Simulation summary

We ran HSE06 on a neutral B interstitial in CrMnRh6 [P-6m2] (24-atom cell) and found that its mean density of states in a window of roughly ±0.4 eV centred on EF is 0.762 states/eV per atom, its spin polarization ratio near the Fermi energy is 31.84 %, its total spin moment per cell is 18.44 μ_B and its highest spin moment of any atom is 4.258 μ_B.

When Pt substituting for Pd (Pt_Pd) (site 1 of 3) in Ca2Pd4Ga3Si [P-4m2] (25% Pt) is calculated with PBEsol (remark: doubtful: it relaxed to a cell whose proportions differ from the given one's by over 8%), the mean density of states in a window of roughly ±0.4 eV centred on EF is 0.452 states/eV per atom.

When Sb substituting for Mo (Sb_Mo) in δ1-molybdenum mononitride (12.5% Sb) is calculated with LDA, the mean density of states in a window of roughly ±0.4 eV centred on EF is 0.496 states/eV per atom.

We ran HSE06 on Ag substituting for Zn (next to 5 Pd, 1 Ti and 8 Zn) in TiPd2Zn3 [P4mm] (1 in 12) and found that its mean density of states in a window of roughly ±0.4 eV centred on EF is 0.324 states/eV per atom, its spin polarization ratio near the Fermi energy is 6.40 %, its total spin moment per cell is 3.293 μ_B and its highest spin moment of any atom is 0.718 μ_B.

We ran HSE12 on neutral antisite Ti on the Co sublattice (Ti_Co) in Ti7Co3 [P63mc] (40-atom cell) and found that its mean density of states in a window of roughly ±0.4 eV centred on EF is 0.613 states/eV per atom.

When a neutral vacancy on the In sublattice (V_In) in Mg5Rh4In [P4/mmm] (40-atom cell) is calculated with r²SCAN, the mean density of states in a window of roughly ±0.4 eV centred on EF is 0.494 states/eV per atom.

When α-tungsten monocarbide is calculated with MS-PBEl, the mean density of states in a window of roughly ±0.4 eV centred on EF is 0.158 states/eV per atom.

We ran r²SCAN on TaMnCo2 [Fm-3m] and found that its mean density of states in a window of roughly ±0.4 eV centred on EF is 0.426 states/eV per atom, its spin polarization ratio near the Fermi energy is 73.78 % and its highest spin moment of any atom is 3.638 μ_B.

We ran HSE06 on Cd substituting for In (site 1 of 3) in IrIn6 [P4/mmm] (1 in 24) and found that its mean density of states in a window of roughly ±0.4 eV centred on EF is 0.362 states/eV per atom.

We ran r2SCAN+D3(BJ) on molybdenum triboride (MoB3) [R-3m] and found that its mean density of states in a window of roughly ±0.4 eV centred on EF is 0.110 states/eV per atom.

We ran r²SCAN on Pt substituting for Pd (Pt_Pd) (site 2 of 3) in Ba2Pd4ZnAs3 [P-4m2] (1 in 16) (remark: doubtful: the cells may differ in a second way, such as a distortion that only some of them made, so their differences needn't come from the stated change) and found that its mean density of states in a window of roughly ±0.4 eV centred on EF is 0.457 states/eV per atom.

We ran AM05 on Ag substituting for Ta (Ag_Ta) in TaIrSi [Pnma] (25% Ag) and found that its mean density of states in a window of roughly ±0.4 eV centred on EF is 0.527 states/eV per atom.

When In substituting for Zn (In_Zn) in ordered Mg2.5Zn0.5Ga [P63/mmc] (1 in 6) is calculated with WC (remark: doubtful), the mean density of states in a window of roughly ±0.4 eV centred on EF is 0.275 states/eV per atom.

We ran SCAN on Ru4Al3Ge3 [Cmmm] and found that its mean density of states in a window of roughly ±0.4 eV centred on EF is 0.538 states/eV per atom.

We ran HISS on a neutral vacancy on the Ru sublattice (V_Ru) (site 2 of 3) in Ru5CoAl6 [P4/mmm] (24-atom cell) and found that its mean density of states in a window of roughly ±0.4 eV centred on EF is 0.424 states/eV per atom.

When neutral antisite Fe on the Yb sublattice (Fe_Yb) in cubic Laves phase YbFe2 (24-atom cell) is calculated with r²SCAN (remark: 4f moments left out), the mean density of states in a window of roughly ±0.4 eV centred on EF is 1.010 states/eV per atom, the spin polarization ratio near the Fermi energy is -64.13 %, the total spin moment per cell is 39.1 μ_B and the highest spin moment of any atom is 3.056 μ_B.